DFT results

With DFT-r2SCAN, we obtain for Sn₃GeO₈ (#3) a net spin moment of 0.00 Bohr magnetons per atom.